{"formula": "MgZn5Sc3As6", "sg": "R3", "xc": "HISS", "remark": "doubtful: it includes the strain energy of another functional's geometry", "energy of mixing from Mg2ScAs2 and Zn2ScAs2 in the P-3m1 structure [meV/atom]": 0.222}
{"formula": "Mg5ZnSc3As6", "sg": "R3", "xc": "HSE06", "remark": "doubtful: it includes the strain energy of another functional's geometry", "energy of mixing from Mg2ScAs2 and Zn2ScAs2 in the P-3m1 structure [meV/atom]": -1.262}